DFT results

amorphous InGaZnO4, In atom (with a share of the trapped electrons; neighbours O at 2.14, 2.17, 2.18 and 2.23 Å; nearest metal In at 2.70 Å; 1.75 Å from the defect) at an O vacancy (charge 0; the missing O was bonded to 2 In and 1 Zn; nearest metals In at 1.8 Å, In at 1.8 Å, Zn at 2.9 Å, Zn at 3.4 Å and Ga at 3.6 Å) / DFT (r2SCAN) (remark: a learned potential made the glass) / increase in s-electron count within the atomic sphere relative to the same atom without the defect 0.08